DFT results

formula; space group; system; functional; result
scandium selenite; P63/m, no. 176; -; HSE06; calculated lowest direct bandgap 5.91 eV
Nb1 Pd3 Te1; Amm2, no. 38; -; r2SCAN; net magnetization 0.0 μB/atom
Cd1 Ga3 Ge1 Y2(0001); P-3m1, no. 164; -; PBEsol; E_surf 0.7 J/m^2
Cr4 F2 O9 Si2; P321, no. 150; -; r²SCAN+U+rVV10; volume 11 Å3/atom
HfPt2CdAs2; I-42d; -; r2SCAN; volume 20 Å3/atom
O10 Rb1 Ta1 Ti2 Y2; P21/c, no. 14; -; r2SCAN; bulk modulus B0 84 GPa
Ag1 Cl2 Cu1 Pt2 Sb4 Sr5; P2/m, no. 10; -; r²SCAN+rVV10; "shear modulus G 27 GPa; Young's modulus E 69 GPa"
B16 La15 Pt44; I4mm, no. 107; carbon at an interstitial site (C_i); r2SCAN; "C–host binding energy for a single guest atom 1.53 eV; ΔV_rel(C_i) 3.4 Å^3; Δμ_tot of the cell upon incorporation of a single C atom 0.00 μ_B"